Computed values

formula; system; functional; remark; result
dissociation of adsorbed AlH₂(N(CH₃)₂) into adsorbed AlH₂ and adsorbed N(CH₃)₂ on Al-terminated Ni₂Al₃(101̄1); -; r2SCAN+rVV10//rev-vdW-DF2; this method puts whole depositions too far uphill; reaction energy (each species adsorbed separately) 0.04 eV
the reaction H2O2* → OOH* + H* on Mo(110) precovered with 10.7 O per nm²; 1.12 nm² cell; r2SCAN+rVV10//rev-vdW-DF2; "not checked against measurements; an adsorbed state may be short-lived; the layer rearranges into a lower form than its reference; a bond is so stretched that an adsorbate may be little more than its pieces; a pose with a barely broken bond is lower; includes a transfer of charge that depends on the cell, and is probably overstated; the layer has a lower arrangement that the search missed"; reaction energy (each species adsorbed separately) -1.16 eV
the reaction cyclo[C(CH3)CH(Si)CHCHCH]* → (MeCp)* + Si* on Sc/Si-terminated ScSi(010) (axes c < a < b); -; r2SCAN+rVV10//rev-vdW-DF2; not checked against measurements; reaction energy (each species adsorbed separately) -1.66 eV
CH₂C(O)CHC(CH)O(a) → CH₂C(O)CHCO(a) + CH(a) on the platinum (111) surface; -; optB88-vdW//rev-vdW-DF2; not checked against measurements; reaction energy (each species adsorbed separately) -0.67 eV
reaction iPr-amd* → CH3CH(CH3)NC(CH3)N* + CH3CHCH3* on Al/Cu-terminated θ-CuAl2(101); iPr-amd: N,N'-diisopropylacetamidinate; r2SCAN+rVV10//rev-vdW-DF2; not checked against measurements; reaction energy (each species adsorbed separately) -0.65 eV
reaction Ti(CH3)2Cp2* + H* → Ti(CH3)2(Cp)* + CpH* on Si/Ti-terminated Ti5Si3(0001); -; r2SCAN+rVV10//rev-vdW-DF2; "this method puts whole depositions too far uphill; run without spin, with rev-vdW-DF2's change with spin added; the program warned about an electronic state"; reaction energy (each species adsorbed separately) -1.02 eV
amorphous-phase SnO₂; reaction Sn-O + CH3OH → Sn-OCH3 + H-O of one molecule with one Sn-O bond, at one 2.28 Å bond picked as typical, with the attacked Sn bonded to 6 O, and the leaving O to 3 Sn at angles of 100° and 136° to the bond; r2SCAN on r2SCAN+rVV10 geometries; "the same calculation in r2SCAN+rVV10 missed its lab check on reaction energies; a learned potential made the glass; other bonds change too; the search is unsure in glasses with a metal; the molecule falls apart with no barrier"; reaction energy (from the free gas and the empty glass, negative if favourable) 3.94 eV
Ge(110) capped by a monolayer of F, one on each topmost Ge; "etch step (*Ge)GeF3 + Cl2(g) → *GeCl + GeClF3(g) (Cl2 breaking the last Ge-Ge back bond; once the site has reacted with 2 F2), 1.36 nm² cell"; r2SCAN+rVV10; not checked against measurements; reaction energy (from the separated reactants to the separated products) -2.68 eV
surface reaction WO₂(C₂H₅)Cl* + H* ⟶ WO₂Cl* + C₂H₆* on the W(110) slab; -; r2SCAN+rVV10//rev-vdW-DF2; this method puts whole depositions too far uphill; reaction energy (each species adsorbed separately) 0.40 eV
H loss from adsorbed SiH₂I₂ to give SiHI₂* and H* on the Ni/Si termination of NiSi(111) after preadsorption of 5.2 I atoms nm⁻²; 1.16 nm² cell; optB88-vdW//rev-vdW-DF2; "not checked against measurements; it may split as it lands; the layer rearranges into a higher form than its reference, and a lower one may exist; an adsorbed state may be short-lived"; reaction energy (each species adsorbed separately) 0.27 eV
formation of HCO* and H* from HCHO* on the Rh(111) slab with EtCp preadsorbed at a surface density of 1.9 nm⁻²; 1.57 nm² cell; rev-vdW-DF2; not checked against measurements; reaction energy (each species adsorbed separately) -0.66 eV
the reaction CH2OH* → CHOH* + H* on Al-terminated D023-ZrAl3(110); -; rev-vdW-DF2; not checked against measurements; reaction energy (each species adsorbed separately) 0.76 eV
the reaction H2* → 2 H* on Ir(211) precovered with 2.2 acac per nm²; 1.82 nm² cell, acac: acetylacetonate; r2SCAN+rVV10//rev-vdW-DF2; "not checked against measurements; it may split as it lands"; reaction energy (each species adsorbed separately) -1.16 eV
reaction SiN(C(CH3)(NCH(CH3)2))(CH(CH3)2)* → iPr-amd* + Si* on Co/Si-terminated CoSi2(110); iPr-amd: N,N'-diisopropylacetamidinate; r2SCAN+rVV10//rev-vdW-DF2; not checked against measurements; reaction energy (each species adsorbed separately) 0.32 eV
otherwise bare GaSb(110); "reaction Ga(CH3)2* → GaCH3* + CH3* (decomposition of an adsorbed fragment; the group's CH3 moves to a surface Ga atom that is three or more bonds from its site, and its Ga atom bonds to a surface Sb atom that is two bonds from its site) at two bonded surface atoms (Ga-CH3 and Sb-Ga(CH3)2), 1.58 nm² cell"; HSE06-D3(BJ)//r2SCAN+rVV10; not checked against measurements; "reaction energy 0.65 eV; reaction energy (to the product, at the best site found) 0.24 eV"
reaction Si2H6* → 2 SiH3* on Ru/Si-terminated CsCl-type RuSi(110) precovered with 2.1 tmm per nm²; 0.97 nm² cell, tmm: trimethylenemethane; r2SCAN+rVV10//rev-vdW-DF2; "not checked against measurements; an adsorbate has partly split; it may split as it lands"; reaction energy (each species adsorbed separately) -0.48 eV
reaction HfCp2* → Hf(Cp)* + (Cp)* on Hf/N-terminated HfN(100); -; rev-vdW-DF2; this method puts whole depositions too far uphill; reaction energy (each species adsorbed separately) 0.28 eV
reaction RuO(cymene)* → RuO* + cymene* on Ru(10-11); cymene: p-cymene; r2SCAN+rVV10//rev-vdW-DF2; "this method puts whole depositions too far uphill; an adsorbate's ring lies on the surface, and has nearly left its metal"; reaction energy (each species adsorbed separately) -0.36 eV
the reaction Si3H8* → SiH3SiH2SiH2* + H* on Co/Si-terminated CoSi(100) precovered with 3.2 Me-amd per nm²; 1.56 nm² cell, Me-amd: N,N'-dimethylacetamidinate; RPBE//rev-vdW-DF2; "not checked against measurements; it may split as it lands; the layer rearranges into a lower form than its reference; the layer has a lower arrangement that the search missed"; reaction energy (each species adsorbed separately) -0.21 eV
CHCHNH(a) → CHCHN(a) + H(a) on the Al-terminated (100) face of NiAl; -; r2SCAN+rVV10//rev-vdW-DF2; not checked against measurements; reaction energy (each species adsorbed separately) -0.18 eV
the reaction CH3C(C)CH2* → CH3C(C)CH* + H* on Al/Ru-terminated RuAl(110); -; optB88-vdW//rev-vdW-DF2; not checked against measurements; reaction energy (each species adsorbed separately) 0.03 eV
amorphous SiO₂ with a surface OH concentration of 4.1 per nm²; "reaction O-H* + O-Sb(NMe2)2* → (O)2Sb(NMe2)* + HNMe2 (later ligand exchange; following O-H* + Sb(NMe2)3 → O-Sb(NMe2)2* + HNMe2; the grafted Sb is bonded to one O of the surface), 1.45 nm² cell"; RPBE//r2SCAN+rVV10; "not checked against measurements; may be largely strain; one patch of a glass that a learned potential made"; "reaction energy (to the separated products) 0.17 eV; reaction energy (to the adsorbed products, before desorption) 0.38 eV; desorption energy of the gaseous product -0.21 eV"
OH* → H* + O* on RhAl(110) (Al/Rh-terminated) with 8.9 O/nm² preadsorbed; 1.01 nm² cell; RPBE//rev-vdW-DF2; "not checked against measurements; the surface itself rearranges; the layer rearranges into a higher form than its reference, and a lower one may exist; may include a further rebuilding of the surface"; reaction energy (each species adsorbed separately) 0.75 eV
the reaction SiH3Cl* → SiH2Cl* + H* on Si-terminated C54-TiSi2(111) precovered with 4.4 CH3CH(CH3)O per nm²; 1.36 nm² cell; rev-vdW-DF2; "not checked against measurements; the surface itself rearranges; the layer rearranges into a lower form than its reference; an adsorbed state may be short-lived; the layer rearranges into a higher form than its reference, and a lower one may exist; the layer has a lower arrangement that the search missed; the search may have missed a lower arrangement of the layer"; reaction energy (each species adsorbed separately) 0.18 eV